First-principles data

Compound; Symmetry; Theory; Result
CdPd2Sc; Fm-3m, No. 225; r²SCAN; "plasma frequency 6.61 eV; rms Fermi velocity 7.05 ×10⁵ m/s; resistivity times mean free path 8.33 ×10⁻¹⁶ Ω m²"
Zn12Mg5Sr2; R-3m, No. 166; r²SCAN; "plasma frequency 3.92 eV; rms Fermi velocity 5.83 ×10⁵ m/s; resistivity times mean free path 20.3 ×10⁻¹⁶ Ω m²; lowest plasma frequency 3.46 eV; highest plasma frequency 4.12 eV; resistivity times mean free path along best axis 18.7 ×10⁻¹⁶ Ω m²"
Sn2CuZr6; P-62m, No. 189; r²SCAN; "plasma frequency 3.10 eV; rms Fermi velocity 3.09 ×10⁵ m/s; resistivity times mean free path 16.5 ×10⁻¹⁶ Ω m²; lowest plasma frequency 1.84 eV; highest plasma frequency 4.70 eV; resistivity times mean free path along best axis 7.38 ×10⁻¹⁶ Ω m²"
CaSr8; I4/mmm, No. 139; r²SCAN; "plasma frequency 3.08 eV; rms Fermi velocity 5.46 ×10⁵ m/s; resistivity times mean free path 29.3 ×10⁻¹⁶ Ω m²; lowest plasma frequency 3.05 eV; highest plasma frequency 3.13 eV; resistivity times mean free path along best axis 28.4 ×10⁻¹⁶ Ω m²"
SrRh3P2; C2/m; r²SCAN; "plasma frequency 2.38 eV; rms Fermi velocity 2.92 ×10⁵ m/s; resistivity times mean free path 27.5 ×10⁻¹⁶ Ω m²; lowest plasma frequency 1.37 eV; highest plasma frequency 3.16 eV; resistivity times mean free path along best axis 15.2 ×10⁻¹⁶ Ω m²"
Ag3Ge4Te8; C2/m, No. 12; r²SCAN+rVV10; "plasma frequency 3.81 eV; rms Fermi velocity 5.44 ×10⁵ m/s; resistivity times mean free path 19.9 ×10⁻¹⁶ Ω m²; lowest plasma frequency 3.60 eV; highest plasma frequency 4.03 eV; resistivity times mean free path along best axis 18.7 ×10⁻¹⁶ Ω m²"
Zn2MgBa8; C2/m, No. 12; r²SCAN; "plasma frequency 1.61 eV; rms Fermi velocity 2.32 ×10⁵ m/s; resistivity times mean free path 46.6 ×10⁻¹⁶ Ω m²; lowest plasma frequency 1.25 eV; highest plasma frequency 2.03 eV; resistivity times mean free path along best axis 29.7 ×10⁻¹⁶ Ω m²"
Al5Sc4Sr; P4/mmm, No. 123; r²SCAN; "plasma frequency 3.05 eV; rms Fermi velocity 4.23 ×10⁵ m/s; resistivity times mean free path 24.1 ×10⁻¹⁶ Ω m²; lowest plasma frequency 1.06 eV; highest plasma frequency 3.66 eV; resistivity times mean free path along best axis 16.9 ×10⁻¹⁶ Ω m²"
Cu4Pd5Ni; P4/mmm, No. 123; r²SCAN; "plasma frequency 4.62 eV; rms Fermi velocity 4.90 ×10⁵ m/s; resistivity times mean free path 13.1 ×10⁻¹⁶ Ω m²; lowest plasma frequency 4.32 eV; highest plasma frequency 4.76 eV; resistivity times mean free path along best axis 11.8 ×10⁻¹⁶ Ω m²"
Pt2AuIn; Pmmm; r²SCAN; "plasma frequency 6.33 eV; rms Fermi velocity 10.5 ×10⁵ m/s; resistivity times mean free path 13.2 ×10⁻¹⁶ Ω m²; lowest plasma frequency 5.17 eV; highest plasma frequency 7.38 eV; resistivity times mean free path along best axis 10.1 ×10⁻¹⁶ Ω m²"
Ag8Zn2Sn; P2/m; r²SCAN; "plasma frequency 6.16 eV; rms Fermi velocity 9.77 ×10⁵ m/s; resistivity times mean free path 13.3 ×10⁻¹⁶ Ω m²; lowest plasma frequency 5.18 eV; highest plasma frequency 6.82 eV; resistivity times mean free path along best axis 11.5 ×10⁻¹⁶ Ω m²"
ordered ScGa0.5Al1.5; Fmmm, No. 69; r²SCAN; "plasma frequency 4.27 eV; rms Fermi velocity 6.09 ×10⁵ m/s; resistivity times mean free path 17.5 ×10⁻¹⁶ Ω m²; lowest plasma frequency 3.68 eV; highest plasma frequency 5.23 eV; resistivity times mean free path along best axis 12.0 ×10⁻¹⁶ Ω m²"
Ag2CuSc3; P4/mmm, No. 123; r²SCAN; "plasma frequency 4.89 eV; rms Fermi velocity 5.08 ×10⁵ m/s; resistivity times mean free path 10.9 ×10⁻¹⁶ Ω m²; lowest plasma frequency 4.83 eV; highest plasma frequency 4.92 eV; resistivity times mean free path along best axis 10.6 ×10⁻¹⁶ Ω m²"
Ti2AlSn; P4/mmm; r²SCAN; "plasma frequency 4.06 eV; rms Fermi velocity 4.23 ×10⁵ m/s; resistivity times mean free path 13.3 ×10⁻¹⁶ Ω m²; lowest plasma frequency 3.57 eV; highest plasma frequency 4.29 eV; resistivity times mean free path along best axis 12.1 ×10⁻¹⁶ Ω m²"
La2Pd2Sb; P4/mbm; r²SCAN; "plasma frequency 3.16 eV; rms Fermi velocity 3.79 ×10⁵ m/s; resistivity times mean free path 19.9 ×10⁻¹⁶ Ω m²; lowest plasma frequency 2.63 eV; highest plasma frequency 3.39 eV; resistivity times mean free path along best axis 16.4 ×10⁻¹⁶ Ω m²"
SrY3B4O12; R32, No. 155; r²SCAN; "plasma frequency 0.84 eV; rms Fermi velocity 0.84 ×10⁵ m/s; resistivity times mean free path 60.0 ×10⁻¹⁶ Ω m²; lowest plasma frequency 0.63 eV; highest plasma frequency 0.93 eV; resistivity times mean free path along best axis 50.6 ×10⁻¹⁶ Ω m²"
Ga3Cu2Mg2; C2/m, No. 12; r²SCAN; "plasma frequency 6.77 eV; rms Fermi velocity 10.8 ×10⁵ m/s; resistivity times mean free path 12.2 ×10⁻¹⁶ Ω m²; lowest plasma frequency 6.45 eV; highest plasma frequency 6.97 eV; resistivity times mean free path along best axis 11.3 ×10⁻¹⁶ Ω m²"
Sc4GeCBi; Cmcm; r²SCAN; "plasma frequency 2.18 eV; rms Fermi velocity 2.29 ×10⁵ m/s; resistivity times mean free path 25.7 ×10⁻¹⁶ Ω m²; lowest plasma frequency 2.08 eV; highest plasma frequency 2.25 eV; resistivity times mean free path along best axis 24.1 ×10⁻¹⁶ Ω m²"
Ir3MnLa2Si4; P-4m2, No. 115; r²SCAN; "plasma frequency 2.91 eV; rms Fermi velocity 3.16 ×10⁵ m/s; resistivity times mean free path 21.0 ×10⁻¹⁶ Ω m²; lowest plasma frequency 1.32 eV; highest plasma frequency 3.44 eV; resistivity times mean free path along best axis 15.4 ×10⁻¹⁶ Ω m²"
Zn3AuPt2; P4/mmm, No. 123; r²SCAN; "plasma frequency 7.09 eV; rms Fermi velocity 10.7 ×10⁵ m/s; resistivity times mean free path 11.5 ×10⁻¹⁶ Ω m²; lowest plasma frequency 6.47 eV; highest plasma frequency 8.19 eV; resistivity times mean free path along best axis 9.49 ×10⁻¹⁶ Ω m²"
Ca2PdAg; P21/m; r²SCAN; "plasma frequency 4.44 eV; rms Fermi velocity 6.70 ×10⁵ m/s; resistivity times mean free path 17.9 ×10⁻¹⁶ Ω m²; lowest plasma frequency 3.96 eV; highest plasma frequency 5.09 eV; resistivity times mean free path along best axis 14.4 ×10⁻¹⁶ Ω m²"
RuMn; Pm-3m, No. 221; r²SCAN; "plasma frequency 6.29 eV; rms Fermi velocity 6.48 ×10⁵ m/s; resistivity times mean free path 8.38 ×10⁻¹⁶ Ω m²; spin polarisation of current 57 %"
ordered Sr0.375Ca0.625; Cmmm, No. 65; r²SCAN; "plasma frequency 3.11 eV; rms Fermi velocity 3.85 ×10⁵ m/s; resistivity times mean free path 21.7 ×10⁻¹⁶ Ω m²; lowest plasma frequency 2.98 eV; highest plasma frequency 3.20 eV; resistivity times mean free path along best axis 20.8 ×10⁻¹⁶ Ω m²"
Sn2Ga3AgCa3; P-62m, No. 189; r²SCAN; "plasma frequency 3.40 eV; rms Fermi velocity 7.05 ×10⁵ m/s; resistivity times mean free path 31.4 ×10⁻¹⁶ Ω m²; lowest plasma frequency 3.22 eV; highest plasma frequency 3.73 eV; resistivity times mean free path along best axis 23.7 ×10⁻¹⁶ Ω m²"